Calculated properties

Formula & Symmetry & System & Method & Remark & Result \\
\hline
MoW3O12 & Cm & - & DFT-PBEsol & doubtful & directionally averaged hole effective mass (harmonic mean) 1.744 m_0 \\
AuZn$_{5}$ & P-62m & at a pressure of 2.5 GPa & DFT-r2SCAN & - & lowest optical-branch frequency at the BZ center (negative for an imaginary mode) 91.47 cm-1 \\
CaTlO$_{6}$Br & P312 & keeping the CaTlO$_{6}$I lattice & DFT-r2SCAN & doubtful & static relative permittivity 16.5 \\
CaSe & F-43m & - & r2SCAN-L & - & volume 34.8 Å³/atom \\
Ni$_{4}$SnSiO$_{8}$ & F-43m & - & LDA+U & - & largest local magnetic moment (spin contribution) 1.739 μB \\
Y$_{3}$CuZn$_{2}$Al$_{3}$ & P-62m & - & PET-OMAD-S (machine-learned potential) & - & bulk modulus B$_{0}$ 74 GPa \\
PdCu$_{2}$Sn$_{2}$ & P-6m2 & - & PET-OMat-S (machine-learned potential) & - & volume 18.6 Å³/atom \\
SrOs2O6 & P-31m & +1.5% biaxial strain in the (0001) plane, other dimensions held & DFT-r2SCAN & - & E(ε) − E(0) 7.142 meV atom⁻¹; mean in-plane stress σ$_{∥}$ (positive = tensile) 5.383 GPa \\
WMoRh2 & P4/mmm & - & DFT-HSE06 & doubtful: it includes the strain energy of another functional's geometry & formation energy from the elements -0.23 eV atom⁻¹ \\
L10 MnPd & P4/mmm & - & DFT-PBEsol & - & net magnetization 0.00 Bohr magnetons per atom \\
KCa$_{4}$Sb$_{3}$ & P4/mmm & - & DFT-HSE06 & - & volume 40.7 Å³/atom \\
kesterite-type Cu$_{2}$ZnGeTe$_{4}$ & - & - & PET-OMat-S (machine-learned potential) & - & lowest optical-branch frequency at the BZ center (negative for an imaginary mode) 53.34 cm-1 \\
LiSi$_{2}$P$_{3}$ & Imm2 & - & PBEsol+D3(BJ) & - & lowest optical-branch frequency at the BZ center (negative for an imaginary mode) 54.02 cm-1 \\
BeZnTe$_{2}$ & Pmn2$_{1}$ & - & vdW-DF2 & - & lowest optical-branch frequency at the BZ center (negative for an imaginary mode) 44.90 cm-1 \\
CuAuBi$_{3}$ & P2$_{1}$/m & - & DFT-PBEsol & doubtful & density of states N(E) averaged over approximately E$_{F}$ ± 0.2 eV 0.454 states/eV per atom \\
Pd$_{5}$Sn$_{7}$ & I4mm & uniaxial strain ∥ [100]: -4.5%, transverse dimensions constant & DFT-r2SCAN & - & mean NN distance 2.640 Å; shortest bond length from Pd to its first coordination sphere 2.536 Å; first-shell Pd bond distance (max.) 3.142 Å \\
SrAlGaPo$_{4}$ & I222 & - & DFT-HSE06 & - & calculated min. direct gap 1.262 eV \\
Ag2Pd3Sn2 & R3m & on the lattice of Mg2Pd3Sn2 & OFR2 & - & density of states N(E) averaged over approximately E$_{F}$ ± 0.2 eV 0.312 states/eV per atom \\
TiRhAl$_{2}$ & P-6m2 & - & DFT-r2SCAN & - & volume 15.2 Å³/atom \\
MgCd$_{2}$HgSe$_{4}$ & I-42m & - & DFT-PBEsol & - & Debye temperature Θ$_{D}$ from the average sound velocity 178.8 K \\
Li$_{2}$KInCl$_{6}$ & R-3 & - & rSCAN & doubtful: it includes the strain energy of another functional's geometry & formation energy from the elements -1.84 eV atom⁻¹ \\
Y2SbAs & P4/mmm & - & DFT (LDA) & - & G$_{VRH}$ 47.50 GPa; Hill Young's modulus E$_{H}$ 118.2 GPa; largest normal-mode wavenumber at the simulation cell's Brillouin-zone center 213.3 cm-1; ΔE$_{mix}$ vs. Fm-3m YSb and Fm-3m YAs 58.05 meV atom⁻¹; Voigt-Reuss-Hill Poisson ratio ν$_{VRH}$ 0.244; polycrystalline longitudinal sound velocity 4.809 km/s \\
Zn$_{3}$Cd$_{3}$SeTe$_{5}$ & P3m1 & - & PET-MAD-S 1.6 (machine-learned potential) & - & bulk modulus B$_{0}$ 43 GPa \\
CuSiSO$_{2}$ & Pmc2$_{1}$ & at a pressure of 2 GPa & rMS-RPBEl & - & density of states N(E) averaged over approximately E$_{F}$ ± 0.2 eV 0.299 states/eV per atom; spin polarization near the Fermi level -72.30 % \\